Simulation summary

Compound & Space group & System & Functional & Remark & Result \\
\hline
tetragonal Co$_2$IrTa & P4/mmm, #123 & - & PBE & - & volume 13 Å³ per atom \\
TlCuSnN2 & P-4m2 & - & r2SCAN & - & density of states within about 0.2 eV of the Fermi level 0.247 states/eV per atom \\
eta carbide (Fe$_2$C) & - & magnetic ordering: ferromagnetic & WC & - & computed band gap 0.0 eV \\
monoclinic Ga$_2$In$_2$P$_3$As & Pm, #6 & cell parameters taken from In$_2$Al$_2$P$_3$As & PBEsol & - & computed band gap 0.2 eV \\
orthorhombic Al$_3$Ni$_5$ & Cmmm, #65 & -3% (001) biaxial strain, out-of-plane dimension fixed & LDA & - & energy relative to the unstrained cell 30.83 meV/atom; mean in-plane stress, positive in tension -16.38 GPa \\
trigonal AgRbI$_2$ & P$\bar{3}$m1, #164 & at 3 GPa & HSE06 & - & computed smallest direct gap 3.717 eV \\
tetragonal Pt$_2$Co$_3$Fe$_5$ & P4/mmm, #123 & cell parameters taken from Fe$_5$Co$_3$Ni$_2$ & LDA & - & largest spin moment on one atom 2.291 μB \\
Pb2TiZrO6 & Fm-3m & - & PBE & doubtful & mean electron mass 0.77 electron masses \\